Q: What does PET-OMat-S+D3(BJ) (machine-learned potential) give for Zn2SO (Cm)?
A: The atomic volume is 15 Å³/atom.

Task: estimate the PBEsol result for Fe4SbAs3S4 (P1).
Answer: E_f -0.6 eV/atom